formula, space group, system, theory, remark, surface energy [J/m²]
(0001) Ba₃Rh(CN)₃ surface, P6₃/m, -, r2SCAN meta-GGA, -, 0.59
Sr3AlHO4, I4/mcm, (112) surface, r2SCAN meta-GGA, -, 0.98
(145̄0) La₃Pd₄ surface, R3̄, -, r2SCAN+rVV10, -, 1.14
(100) cubic tricobalt tetraselenide surface, -, -, r2SCAN meta-GGA, may be polar, 0.70
YAuO2, R-3m, (01-12) surface, r2SCAN meta-GGA, -, 0.75
(112) Lu₂Ni₂Al surface, Immm, spin-paired calculation, r2SCAN+rVV10, -, 1.69
(015) BiCuSe₂ surface, Pnma, -, r2SCAN+rVV10, -, 0.43
(0001) Mn₃Ir surface, P6₃/mmc, -, r2SCAN meta-GGA, -, 1.76